First-principles data

compound	symmetry	system	functional	remark	result
metathesis reaction MoCl₄ + Al(C₂H₅)₃ → Mo(C₂H₅)Cl₃ + Al(C₂H₅)₂Cl in the gas phase	-	-	ωB97M-V//ωB97X-D3(BJ) (ωB97X-V for some structures)	-	Eckart κ(T) for the highest transition state at T = 100 °C 1; Eckart κ(T) for the highest transition state at T = 200 °C 1; Eckart κ(T) for the highest transition state at T = 300 °C 1; Eckart κ(T) for the highest transition state at T = 400 °C 1
Ni(CH₂CHCH₂)₂* → Ni(CH₂CHCH₂)(CH₂CHCH)* + H* reaction on Ni-precovered (22.9 Ni/nm²), Ni-terminated δ-Ni₂Si(100) with axes b < a < c	-	slab cell with a surface area of 1.05 nm²	harmonic transition-state theory on r²SCAN+rVV10//rev-vdW-DF2	the same calculation in rev-vdW-DF2 missed its lab check on clean surfaces' barriers; may include the slab's own magnetism; close to its periodic image, so may depend on the cell's size; an adsorbed state may be short-lived; the program warned about an electronic state; may be too fast, as any rise to the separated fragments isn't counted	log10 k_fwd (s⁻¹) at 200 °C 9.9; log10 k_fwd (s⁻¹) at 300 °C 10.4; log10 k_fwd (s⁻¹) at 400 °C 10.7
the reaction RuOF4* → RuF4* + O* on Ru(0001) precovered with 4.9 C2H5 per nm²	-	1.02 nm² cell	rev-vdW-DF2	this method missed its lab check on clean surfaces' barriers; the layer has a lower arrangement that the search missed; the saddle has no imaginary mode on a rigid slab; the search may have missed a lower arrangement of the layer; any barrier to entering the layer is left out	transition-state energy referenced to the vapor-phase reactant -4.48 eV
hexagonal GaN	-	Al_Ga-Nᵢ associate, charge 0, C1 symmetry, local vibrational mode: the 2nd highest of 6, shared by the defect's Al and N	RPBE at r²SCAN's lattice	-	harmonic vibrational frequency 779 1/cm
reaction Rh(EtCp)(chd)* → Rh(cyclo[CH2CHCHCHCHCH])(EtCp)* + H* on Rh(111) precovered with 5.7 NH per nm²	-	1.57 nm² cell, chd: 1,3-cyclohexadiene	harmonic transition-state theory on optB88-vdW//rev-vdW-DF2	the same calculation in rev-vdW-DF2 missed its lab check on clean surfaces' barriers; may be too fast, as any rise to the separated fragments isn't counted	log10 k_fwd (s⁻¹) at 200 °C 0.0; log10 k_fwd (s⁻¹) at 300 °C 2.3; log10 k_fwd (s⁻¹) at 400 °C 3.9; log10 of the reactive uptake coefficient at 300 °C, excluding site blocking by the layer -5.4
reaction Ru(chd)(CO)3* → Ru(cyclo[CH2CHCHCHCHCH])(CO)3* + H* on Al/Ru-terminated RuAl(110)	-	chd: 1,3-cyclohexadiene	harmonic transition-state theory on optB88-vdW//rev-vdW-DF2	the same calculation in rev-vdW-DF2 missed its lab check on barriers; a ligand is bound by another atom than usual; the barrier may be far too high, as the path may not begin at the reactant's lowest pose	log10 of the site-normalized backward rate constant in s⁻¹ at unit coverages, 300 °C -2.2
Cl-doped ZnSe (F-43m, 6.9×10²⁰ cm⁻³, 3.12% of Se sites substituted)	-	non-SOC calculation, ordered array of neutral impurities, host at its undoped r2SCAN lattice constants	HSE06 on r²SCAN geometries	not checked against measurements; the sampled k-points may miss some valleys	E_F − E_C (undoped host with the same number of electrons in jellium) 1.217 eV
amorphous In-Ga-Zn oxide (In:Ga:Zn = 1:4:1)	-	O atom (bonded to 3 Ga; 1.60 Å from the defect) at interstitial H (charge +1; as a hydroxyl; nearest metals Ga at 2.3 Å, Ga at 2.4 Å, Ga at 2.7 Å, Ga at 3.0 Å and Ga at 3.0 Å)	r2SCAN meta-GGA	such values missed their lab check; a learned potential made the glass	¹⁷O quadrupole coupling constant (C_Q) 3.38 MHz; quadrupolar asymmetry 0.60
α-cristobalite SiO₂(101) with OSiMe3 and OH coverages of 2.4 and 2.4 nm⁻²	-	C atom (in a molecule with no bond to the surface; bonded to 3 H and Hf) of intact adsorbed Hf(MeCp)2Me(OMe), coverage = 0.61/nm2	PBEsol ΔSCF on r²SCAN+rVV10 geometries	its lab check passed, but had no case like this; one of several forms of this termination	C 1s core ionization energy (relative to the vacuum level of the surface with no adsorbate, calibrated using one experimental peak) 287.57 eV
cubic N1 Zr1	Fm3̄m	tungsten atoms randomly occupying zirconium lattice sites, 2.9 defects per 100 lattice sites, i.e. 6% of the Zr sublattice	DFT (PBEsol)	-	smallest nearest-neighbour separation between tungsten atoms 3.34 Å; shortest W–Zr distance 2.99 Å; shortest W–N distance 2.17 Å; smallest nearest-neighbour separation between zirconium atoms 3.14 Å; shortest Zr–N distance 2.21 Å; smallest nearest-neighbour separation between nitrogen atoms 2.93 Å
In-Zn-O in the amorphous phase (In:Zn at. ratio 2:1)	-	Zn atom (bonded to 4 O; 3.76 Å from the defect) at interstitial H (charge -1; as H on metal; nearest metals In at 1.8 Å, In at 1.9 Å, Zn at 2.9 Å, In at 3.0 Å and In at 3.2 Å)	r2SCAN meta-GGA	such values missed their lab check; a learned potential made the glass; usually not the lowest form at this charge	⁶⁷Zn C_Q 18.8 MHz; quadrupolar asymmetry 0.32
Ga-Zn-O in the amorphous phase (Ga:Zn at. ratio 2:1)	-	O atom (bonded to 2 Ga and 1 Zn; 3.53 Å from the defect) at interstitial H (charge +1; as a hydroxyl; nearest metals Zn at 2.3 Å, Ga at 2.4 Å, Zn at 2.5 Å, Ga at 2.7 Å and Ga at 3.2 Å)	HSE06 on r²SCAN geometries	such values missed their lab check; a learned potential made the glass; includes a lasting rearrangement of the glass	¹⁷O quadrupole coupling constant (C_Q) 4.39 MHz
cubic diamond (C)	-	Si_C-V_C associate, charge +1, spin 1/2, about C2h symmetry, nucleus: C with 4 C at 1.54 to 1.56 Å, 1.54 Å from the atom with the most spin, mean of 2 alike	HSE06 hybrid DFT	-	carbon-13 contact hyperfine coupling -7.09 MHz; b(¹³C) (where A∥ = a + 2b) 0.87 MHz; N↑ − N↓ in the atom's Voronoi cell 0.000 electrons; s-projected spin magnetization within the atom's PAW sphere -0.001 electrons; p-orbital spin population in the atom's PAW sphere -0.002 electrons
gaseous thd	-	name: the neutral radical of the 2,2,6,6-tetramethyl-3,5-heptanedionato ligand	binary-encounter-Bethe (BEB) theory on G0W0 levels//ωB97X-D3(BJ)	not checked against measurements	total ionization cross section at an incident electron energy of 70 eV 31.7 Å²; total ionization cross section at an incident electron energy of 100 eV 31.2 Å²; total ionization cross section at an incident electron energy of 200 eV 25.1 Å²; total ionization cross section at an incident electron energy of 500 eV 14.9 Å²; total ionization cross section at an incident electron energy of 1000 eV 9.03 Å²
the reaction SiI2N(C(CH3)(NCH3))(CH3)* → SiIN(C(CH3)(NCH3))(CH3)* + I* on Co/Si-terminated CoSi2(110)	-	-	optB88-vdW//rev-vdW-DF2	the same calculation in rev-vdW-DF2 missed its lab check	activation energy from the adsorbed reactant 0.28 eV
the aqueous cleavage of the Si-O bond of SiF3-OSiH3 (a cluster model of SiO2) by acetic acid	-	3 further explicit waters, etchant at 1 mol/L, associative path	ωB97M-V/C-PCM//B3LYP-D4	this method missed its lab check	Gibbs free energy of activation ΔG‡ at 25 °C for the greatest climb from the reactants or any previously reached minimum 57.0 kJ mol⁻¹; common logarithm of the transition-state theory (TST) rate per bond per second in 1 molar etchant at 25 °C 2.8
cubic C1 Ta1	Fm3̄m	Sb impurity, rich limits from the elemental reference phases or the onset of spontaneous vacancy formation, neglecting secondary compound phases	r2SCAN meta-GGA	not checked against measurements	Q_int (equilibrium, Ta-rich, from the most stable site) 12.03 eV; Q_int (equilibrium, C-rich, from the most stable site) 12.66 eV
tetragonal As1 Nb1	I4₁md	free-standing (112) nanofilm (thickness 0.68 nm), 6 atomic layers thick, inequivalent surfaces, Nb-terminated top covered by an ordered fluorine overlayer at 3.2 atoms nm⁻²	PBEsol on rescaled r²SCAN geometries	functionals differ widely on its moments	maximum atomic magnetic moment 0.28 μB; minimum local magnetic moment (negative if antiparallel to the largest) -0.01 μB; net total of the atom-resolved magnetic moments (13-atom cell) 0.60 μB
unmodified AlN (101̄0) surface	-	ordered monolayer of the carboxylic acid C12H25NO2 (R-COOH → RCOO* + H*, R = 11-aminoundecyl, H* on a surface anion), molecular coverage 3.24 nm⁻², 1 per periodic cell	rev-vdW-DF2	this kind of calculation missed its lab check; such changes were mostly too negative	work function change upon coating (vacuum level shift, no band bending) -2.24 eV
vacancy on the Si site near the interface of HfO₂/SiO₂ on Si₀.₇₅Ge₀.₂₅(001) pseudomorphic to Si	-	1.6 Å into the Si0.75Ge0.25 from interface 4, the lower (001) face of Si0.75Ge0.25 against SiO2, at a site bonded to 4 Si, Fermi level at the VBM of Si0.75Ge0.25, against Si	HISS	one site in one model; includes a wider rearrangement of the stack; not checked against measurements	formation energy (q = -1) 3.53 eV; formation energy (q = -2) 4.79 eV
Hf-substituted ZnO in the zinc blende structure, 2.08% of cation sites, charge-balanced by empty cation sites (2.08% of cation sites)	-	fully relaxed, single Zn₄₆HfO₄₈ SQS	r²SCAN+rVV10	not checked against measurements	energy difference from the wurtzite phase, E − E_wurtzite 26.0 meV per formula unit
gas-phase ligand exchange Mo((CH3)3CN)2Cl2 + SiH3N(CH3)2 → Mo((CH3)3CN)2(N(CH3)2)Cl + SiH3Cl	-	-	ωB97X-D3(BJ)	-	entropy of reaction at 298 K and 1 bar -13.7 J/(mol K); vibrational zero-point term in Δ_rH -1.1 kJ mol⁻¹
amorphous indium gallium zinc oxide with an atomic ratio of In:Ga:Zn = 10:1:1	-	O atom (bonded to 2 In and 1 Ga; 3.43 Å from the defect) at an O vacancy holding one H (charge -1; as H on metal; the missing O was bonded to 2 In and 1 Ga; nearest metals In at 1.6 Å, In at 2.1 Å, Ga at 2.4 Å, Zn at 3.6 Å and In at 3.9 Å)	r2SCAN meta-GGA	not checked against measurements; a learned potential made the glass; it may ionize in a larger cell; metals trap two of the electrons, and in HSE06 such forms are almost never as stable as charge +1; without the cell's charged background, about 0.2 eV higher per unit of positive charge; with the core hole its sign may differ	ΔE_B(O 1s, initial state) with respect to the pristine-film O average -0.18 eV; O 1s BE shift (initial state only, same atom, defective minus pristine) -0.26 eV
WS₂ (2H polytype, P63/mmc) containing 3.7×10²⁰ F atoms per cm³ on 1% of its S lattice sites	-	bulk layered crystal, periodic neutral dopants, undoped r2SCAN+rVV10 lattice, site symmetry m, no SOC	LAK on r²SCAN+rVV10 geometries	not checked against measurements; another form is close in energy, and other methods may prefer it	magnetic moment per impurity atom 1 μB; F magnetic moment 0.05 μB; magnetic moment on the nearest neighbors of F 0.76 μB